Calculated properties

formula; case; theory; remark; log10 of the high-pressure-limit rate constant (cm³ molecule⁻¹ s⁻¹) at 100 °C; log10 of the high-pressure-limit rate constant (cm³ molecule⁻¹ s⁻¹) at 200 °C; log10 of the high-pressure-limit rate constant (cm³ molecule⁻¹ s⁻¹) at 300 °C; log10 of the high-pressure-limit rate constant (cm³ molecule⁻¹ s⁻¹) at 400 °C
gas-phase protolysis MoCp(CO)2(NO) + CH3OH → Mo(CH3O)(CO)2(NO) + CpH; -; transition-state theory with Eckart tunneling on ωB97M-V//ωB97X-D3(BJ); this method missed its lab check on rates; -33.7; -29.7; -27.0; -25.1
gas-phase reaction Hf(CH3)2Cp2 + SiF(OSiH3)3 → Hf(CH3)Cp2F + Si(CH3)(OSiH3)3; "second reactant: a molecular model of a fluoride; surface modeled: silica"; transition-state theory with Eckart tunneling on PBE0-D3(BJ)//ωB97X-D3(BJ); not checked against measurements; -29.4; -26.9; -25.2; -24.0
gas-phase proton-transfer reaction SiHCl3 + HI → SiCl3I + H2; -; transition-state theory with Eckart tunneling on PW6B95-D3(BJ)//ωB97X-D3(BJ); the same calculation in ωB97M-V missed its lab check on rates; -37.7; -32.5; -29.1; -26.7
homogeneous gas reaction Ti(CH3)Cl3 + H → Ti(CH3)Cl2 + HCl (abstraction by H); -; transition-state theory with Eckart tunneling on CCSD(T)//ωB97X-D3(BJ); "not checked against measurements; a far lower saddle may exist; its basis overbinds saddles with such heavy atoms, so the barrier is probably too low"; -12.0; -11.6; -11.3; -11.1
homogeneous gas reaction in which SiHCl3 and SiH2I2 swap ligands to yield SiHCl2I and SiH2ClI; -; transition-state theory with Eckart tunneling on PW6B95-D3(BJ)//ωB97X-D3(BJ); not checked against measurements; -36.5; -31.9; -28.9; -26.8
gas-phase protolysis Ir(acac)(CO)2 + HI → IrI(CO)2 + Hacac; Hacac: acetylacetone (enol), acac: acetylacetonate; transition-state theory with Eckart tunneling on PW6B95-D3(BJ)//ωB97X-D3(BJ); the same calculation in ωB97M-V missed its lab check on rates; -21.9; -20.1; -19.0; -18.1
gas-phase ligand exchange WH2Cp2 + Al(CH3)3 → WH2(CH3)Cp + Al(CH3)2Cp; -; transition-state theory with Eckart tunneling on PW6B95-D3(BJ)//ωB97X-D3(BJ); "not checked against measurements; part of the path wasn't followed, so the barrier may be higher"; -38.4; -32.2; -29.2; -27.2
gas-phase silylation reaction MoCl5 + SiH2Cl2 → Mo(SiHCl2)Cl4 + HCl; -; transition-state theory with Eckart tunneling on ωB97M-V//ωB97X-D3(BJ) (ωB97X-V for some structures); not checked against measurements; -28.1; -25.3; -23.5; -22.2
the gas-phase silylation WCl5 + SiH4 → W(SiH3)Cl4 + HCl; -; transition-state theory with Eckart tunneling on PW6B95-D3(BJ)//ωB97X-D3(BJ); "not checked against measurements; strong spin-orbit coupling is left out"; -27.9; -24.7; -22.5; -21.0
homogeneous gas reaction in which SiH3N(CH3)2 and SiH2I2 swap ligands to yield SiH3I and SiH2IN(CH3)2; -; transition-state theory with Eckart tunneling on ωB97M-V//ωB97X-D3(BJ); not checked against measurements; -23.0; -21.5; -20.5; -19.8
the gas-phase ligand exchange TaBr5 + AlH3 → TaHBr4 + AlH2Br; -; transition-state theory with Eckart tunneling on ωB97M-V//ωB97X-D3(BJ); "not checked against measurements; in ωB97M-V at 300 °C it's limited by collisions, so only an upper bound; overstated, as the saddle lies below the reactants"; -9.4; -9.3; -9.3; -9.3
gas-phase ligand exchange RhCp(CO)2 + Al(CH3)3 → Rh(CH3)(CO)2 + Al(CH3)2Cp; -; transition-state theory with Eckart tunneling on PBE0-D3(BJ)//ωB97X-D3(BJ); "not checked against measurements; in ωB97M-V at 300 °C it's limited by the products' separation, so only an upper bound; part of the path wasn't followed, so the barrier may be higher"; -29.0; -24.6; -21.8; -20.2
gas-phase proton-transfer reaction MoO2I2 + CH3OH → MoO2(CH3O)I + HI; -; transition-state theory with Eckart tunneling on PBE0-D3(BJ)//ωB97X-D3(BJ); the same calculation in ωB97M-V missed its lab check on rates; -19.8; -18.6; -17.8; -17.2
gas-phase reaction HfCpCl3 + SiH(OSiH3)3 → Hf(Si(OSiH3)3)Cl3 + CpH; "second reactant: a molecular model of a hydride; surface modeled: silica"; transition-state theory with Eckart tunneling on ωB97M-V//ωB97X-D3(BJ); "not checked against measurements; another of the model's groups binds in the highest saddle, which may lie too low"; -49.9; -42.9; -38.3; -35.0
gas-phase reaction SiCl(CH3)3 + Si(NH2)3 → Si(CH3)3 + SiCl(NH2)3; "second reactant: a molecular model of a K centre, which is a threefold Si with an unpaired electron; surface modeled: silicon nitride"; transition-state theory with Eckart tunneling on PBE0-D3(BJ)//ωB97X-D3(BJ); not checked against measurements; -21.9; -20.5; -19.6; -18.9
gas-phase oxygen atom transfer reaction RuO4 + CO → RuO3 + CO2; -; transition-state theory with Eckart tunneling on r2SCAN-D4//ωB97X-D3(BJ); "the same calculation in ωB97M-V missed its lab check on rates; spin-contaminated; a far lower saddle may exist"; -22.6; -20.4; -18.9; -17.8